Q: What does GGA-PBEsol give for the (100) In₄GaTe₅ surface (space group C2/m, no. 12) (slab thickness = 12.4 Å)?
A: The mean NN distance is 2.941 Å, the film thickness (nucleus to nucleus) is 11.37 Å and the smallest interatomic separation is 2.781 Å.

Task: estimate the r²SCAN result for a neutral cadmium self-interstitial (Cdᵢ) in Cd₃MgS₂Se₂ (space group Cmm2, no. 35) (simulation box of 32 atoms).
Answer: calculated maximum gap around the Fermi energy 1.169 eV and calculated occupied-unoccupied gap 0.933 eV

Task: estimate the GGA-PBEsol result for Ru₂Sb₂TeS (space group P2₁, no. 4).
Answer: hole effective mass (harmonic mean over directions) 0.797 m₀

Task: estimate the GGA-PBE result for KRbCu₂Cl₃Br₃ (space group Cm, no. 8).
Answer: DOS near EF (about ±0.4 eV) 0.498 states/eV per atom, spin polarization ratio near the Fermi energy -25.71 % and largest local magnetic moment (spin contribution) 0.391 Bohr magnetons